DFT results

1. orthorhombic GdCo2B6 (Immm, No. 71), (112) surface: r2SCAN γ_surf 2.18 J/m^2
2. orthorhombic Rb2NaAu7 (Cmmm, No. 65), (110) surface: r2SCAN γ_surf 0.42 J/m^2
3. Nb3B2 (P4/mbm), (221) surface: r2SCAN γ_surf 3.23 J/m^2
4. hexagonal Ca3SbBO3 (P63/mmc, No. 194), (0001) surface: r2SCAN (remark: may be polar) γ_surf 1.15 J/m^2
5. tetragonal Zr3Te2 (I4/mmm, No. 139), (001) surface: r2SCAN γ_surf 0.07 J/m^2
6. Fe2ReAl (Fm-3m), (211) surface: r2SCAN γ_surf 2.59 J/m^2
7. tetragonal RuIn3 (P42/mnm, No. 136), (111) surface, another termination: r2SCAN (remark: may be polar) γ_surf 1.09 J/m^2
8. monoclinic LaMoO4 (C2/c, No. 15), (021) surface: r2SCAN γ_surf 0.85 J/m^2
9. monoclinic Mg2CdSe3 (Cc, No. 9), (33-1) surface: r2SCAN γ_surf 0.48 J/m^2
10. monoclinic Rh4SiAs3 (Pm, No. 6), (101) surface: r2SCAN γ_surf 1.30 J/m^2
11. rhombohedral Li3TmNi8 (R3m, No. 160), (01-12) surface, NSP calculation: r2SCAN γ_surf 1.72 J/m^2
12. monoclinic Na4MgSi2Se6 (C2, No. 5), (001) surface: r2SCAN γ_surf 0.42 J/m^2
13. rhombohedral Ba3Bi2O8 (R-3m, No. 166), (01-15) surface: r2SCAN+rVV10 γ_surf 0.65 J/m^2
14. AlTeI (P21/c), (21-1) surface: r2SCAN γ_surf 0.12 J/m^2
15. TmNiSn (Pnma), (100) surface, no spin: r2SCAN γ_surf 1.43 J/m^2
16. cubic La12Ni6Ga (Im-3, No. 204), (110) surface, different cut, spin-unpolarized: r2SCAN (remark: perhaps lowered by a distortion) γ_surf 0.82 J/m^2
17. L10 FePd, (110) surface: r2SCAN γ_surf 1.95 J/m^2
18. tetragonal Hf2MoSi2 (P4/mbm, No. 127), (310) surface: r2SCAN γ_surf 2.50 J/m^2
19. MnFeAl (P63/mmc), (10-13) surface: r2SCAN (remark: perhaps lowered by a distortion) γ_surf 1.94 J/m^2
20. hexagonal GaTi3N2 (P63/mmc, No. 194), (10-10) surface: r2SCAN γ_surf 1.69 J/m^2
21. orthorhombic LiAg3O2 (Ibam, No. 72), (100) surface: r2SCAN γ_surf 0.83 J/m^2
22. monoclinic Zn2Sn2As3N (C2, No. 5), (201) surface: r2SCAN γ_surf 0.71 J/m^2
23. MoIr7 (Fm-3m), (110) surface: r2SCAN γ_surf 3.14 J/m^2
24. PdSeI (P42/mmc), (102) surface: r2SCAN+rVV10 γ_surf 0.44 J/m^2
25. orthorhombic ScMoSi (Pnma, No. 62), (210) surface: r2SCAN γ_surf 1.99 J/m^2
26. triclinic C12H7O3F (P-1, No. 2), (010) surface: r2SCAN+rVV10 γ_surf 0.13 J/m^2
27. Ag2PbP2O7 (P-1), (100) surface: r2SCAN γ_surf 0.35 J/m^2
28. La2Rh5B4 (Fmmm), (111) surface: r2SCAN γ_surf 1.80 J/m^2
29. orthorhombic ZrIr (Cmcm, No. 63), (101) surface: r2SCAN γ_surf 1.87 J/m^2
30. cubic LiCa4B3N6 (Im-3m, No. 229), (110) surface: r2SCAN (remark: may be polar) γ_surf 1.59 J/m^2
31. monoclinic AgGa2Te3I (Cm, No. 8), (10-1) surface: r2SCAN (remark: may be polar) γ_surf 0.30 J/m^2
32. HfFeAl (Amm2), (011) surface: r2SCAN γ_surf 2.21 J/m^2